{"formula": "C13H11AgClN3", "sg": "P-1", "xc": "r2SCAN+rVV10", "electrons per atom (filled shells, Ag 4d)": 9.8, "band centre from the valence band top (filled shells, Ag 4d) [eV]": -2.48, "electrons per atom (filled shells, C 2p)": 2.7, "band centre from the valence band top (filled shells, C 2p) [eV]": -5.56, "electrons per atom (filled shells, N 2p)": 3.1, "band centre from the valence band top (filled shells, N 2p) [eV]": -5.86}
{"formula": "BaPtS3", "sg": "P63/mmc", "xc": "r²SCAN", "electron density of states mass [m_e]": 1.5, "effective density of conduction states at 300 K [per cm³]": 4.6e+19, "distance to the next conduction band [eV]": 0.31, "hole mass [m_e]": 1.3, "hole density of states mass [m_e]": 1.6, "effective density of valence states at 300 K [per cm³]": 5.3e+19}
{"formula": "SbAs2Se6", "sg": "C2/c", "xc": "HSE", "calculated band gap [eV]": 0.00}
{"formula": "HgC4N3H5Cl2", "sg": "P21/m", "xc": "r2SCAN+rVV10", "energy above hull [meV/atom]": 184, "cohesive energy [eV/atom]": 4.27, "density [g/cm³]": 3.37, "formation energy with spin-orbit coupling [eV/atom]": -0.246}